- Si(111), with one H on each top Si atom, etch step (*Si)Si(OH)3 + HCl(g) → *SiH + SiCl(OH)3(g) (HCl breaking the last Si-Si back bond), 1.15 nm² cell: HSE06-D3(BJ)//r²SCAN+rVV10 with a ωB97M-V cluster correction (remark: not checked against measurements) pre-reaction adsorption energy (negative = favorable) -0.35 eV, ΔE (separated reactants → separated products) -0.75 eV, reaction energy ΔE_r (free reactants to adsorbed products, desorption excluded) -1.07 eV, energy required to desorb the volatile reaction product 0.32 eV
- a-SiO2 surface, F surface density 4.1 nm⁻², ligand transfer F* + AlCl(CH3)2 → CH3* + AlFCl(CH3), which hands CH3 to a top Si atom (originally bonded to 3 O and 1 F), surface area of 1.45 nm² per cell: rev-vdW-DF2//r²SCAN+rVV10 (remark: not checked against measurements; one patch of a glass that a learned potential made) pre-reaction adsorption energy, negative for a bound state -0.65 eV, ΔE_rxn (separated reactants → separated products) -0.60 eV, energy of the adsorbed products relative to the separated reactants, before desorption -1.16 eV, energy of the desorbed gaseous product relative to its adsorbed state 0.56 eV